Computed values

Formula, Symmetry, System, Functional, Result
cristobalite-type boron phosphate, No. 82, "tin on the phosphorus site (Sn_P), 1/5 substitution", DFT-PBE, net μ_spin per cell 1 μ_B; maximum spin magnetic moment on a single atom 0.137 μ_B
ordered Hf0.5Zr0.5SSe, No. 12, "2D sheet, 2 monolayers", PBE+D3(BJ), cleavage energy Ecl 0.43 J m-2